Calculated properties

ωB97M(2)//PBE0-D3(BJ) run on the gas-phase reaction [Ga(NH2)3]2 → 2 Ga(NH2)3 (remark: not checked against measurements) finished: dissociation enthalpy at 298 K = 160.6 kJ/mol
r²SCAN-D4//PBE0-D3(BJ) run on gas-phase reaction [PbF2]2 → 2 PbF2 (remark: not checked against measurements) finished: dissociation enthalpy at 298 K = 177.7 kJ/mol
PBE0-D3(BJ) run on gas-phase reaction [CuI]2 → 2 CuI (remark: not checked against measurements) finished: dissociation enthalpy at 298 K = 227.4 kJ/mol, reaction entropy at 298 K and 1 bar = 144 J/(mol K)
ωB97M-V//PBE0-D3(BJ) run on gas-phase reaction [CdMe2]2 → 2 CdMe2 (remark: not checked against measurements; the dimer is a loose pair) finished: dissociation enthalpy at 298 K = 8.8 kJ/mol, Gibbs energy of reaction at 298 K and 1 bar = -21 kJ/mol, Gibbs energy of reaction at 500 K and 1 bar = -47 kJ/mol, Gibbs energy of reaction at 700 K and 1 bar = -73 kJ/mol
r²SCAN-D4//PBE0-D3(BJ) run on gas-phase reaction [CrO2Cl2]2 → 2 CrO2Cl2 (remark: not checked against measurements; the dimer is a loose pair) finished: dissociation enthalpy at 298 K = 7.3 kJ/mol
ωB97M-V//PBE0-D3(BJ) run on gas-phase reaction [Ge(OMe)2]2 → 2 Ge(OMe)2 (remark: not checked against measurements) finished: dissociation enthalpy at 298 K = 108.9 kJ/mol, Gibbs energy of reaction at 298 K and 1 bar = 51 kJ/mol, Gibbs energy of reaction at 500 K and 1 bar = 10 kJ/mol, Gibbs energy of reaction at 700 K and 1 bar = -30 kJ/mol
PBE0-D3(BJ) run on gas-phase reaction [InH2(OEt)]2 → 2 InH2(OEt) (remark: not checked against measurements) finished: dissociation enthalpy at 298 K = 201.1 kJ/mol, reaction entropy at 298 K and 1 bar = 205 J/(mol K)
CCSD(T)//PBE0-D3(BJ) run on gas-phase reaction [BMe2F]2 → 2 BMe2F (remark: not checked against measurements; the dimer is a loose pair) finished: dissociation enthalpy at 298 K = 11.9 kJ/mol
RPBE//PBE0-D3(BJ) run on gas-phase reaction Hf2F8 → 2 HfF4 (remark: not checked against measurements) finished: dissociation enthalpy at 298 K = 35.3 kJ/mol
r²SCAN-D4//PBE0-D3(BJ) run on gas-phase reaction [Sc(NHMe)3]2 → 2 Sc(NHMe)3 (remark: not checked against measurements) finished: dissociation enthalpy at 298 K = 239.1 kJ/mol
ωB97M-V//PBE0-D3(BJ) run on gas-phase reaction [Ca(NMe2)2]2 → 2 Ca(NMe2)2 (remark: not checked against measurements) finished: dissociation enthalpy at 298 K = 270.7 kJ/mol, Gibbs energy of reaction at 298 K and 1 bar = 214 kJ/mol, Gibbs energy of reaction at 500 K and 1 bar = 176 kJ/mol, Gibbs energy of reaction at 700 K and 1 bar = 138 kJ/mol
r²SCAN-D4//PBE0-D3(BJ) run on gas-phase reaction [AlH2I]2 → 2 AlH2I (remark: not checked against measurements) finished: dissociation enthalpy at 298 K = 133.7 kJ/mol
r²SCAN-D4//PBE0-D3(BJ) run on gas-phase reaction [Nb(OMe)5]2 → 2 Nb(OMe)5 (remark: not checked against measurements) finished: dissociation enthalpy at 298 K = 133.2 kJ/mol
ωB97M-V//PBE0-D3(BJ) run on gas-phase reaction [FeBr2]2 → 2 FeBr2 (remark: spin-contaminated; a ground state's spin is unsure) finished: dissociation enthalpy at 298 K = 144.6 kJ/mol, Gibbs energy of reaction at 298 K and 1 bar = 94 kJ/mol, Gibbs energy of reaction at 500 K and 1 bar = 58 kJ/mol, Gibbs energy of reaction at 700 K and 1 bar = 22 kJ/mol
PBE0-D3(BJ) run on gas-phase reaction [Ga(OtBu)3]2 → 2 Ga(OtBu)3 (remark: not checked against measurements) finished: dissociation enthalpy at 298 K = 196.4 kJ/mol, reaction entropy at 298 K and 1 bar = 223 J/(mol K)
ωB97M(2)//PBE0-D3(BJ) run on gas-phase reaction Cu2Cl2 → 2 CuCl (remark: not checked against measurements) finished: dissociation enthalpy at 298 K = 224.7 kJ/mol
CCSD(T)//PBE0-D3(BJ) run on gas-phase reaction [YBr3]2 → 2 YBr3 (remark: not checked against measurements) finished: dissociation enthalpy at 298 K = 212.5 kJ/mol
ωB97M-V//PBE0-D3(BJ) run on gas-phase reaction [AlMe2(SMe)]2 → 2 AlMe2(SMe) (remark: not checked against measurements) finished: dissociation enthalpy at 298 K = 178.2 kJ/mol, Gibbs energy of reaction at 298 K and 1 bar = 107 kJ/mol, Gibbs energy of reaction at 500 K and 1 bar = 61 kJ/mol, Gibbs energy of reaction at 700 K and 1 bar = 16 kJ/mol
ωB97M-V//PBE0-D3(BJ) run on gas-phase reaction [BH2(OH)]2 → 2 BH2(OH) (remark: not checked against measurements) finished: dissociation enthalpy at 298 K = 29.5 kJ/mol, Gibbs energy of reaction at 298 K and 1 bar = -25 kJ/mol, Gibbs energy of reaction at 500 K and 1 bar = -62 kJ/mol, Gibbs energy of reaction at 700 K and 1 bar = -99 kJ/mol
r²SCAN-D4//PBE0-D3(BJ) run on gas-phase reaction [W(OMe)5]2 → 2 W(OMe)5 (remark: not checked against measurements; a ground state's spin is unsure) finished: dissociation enthalpy at 298 K = 159.4 kJ/mol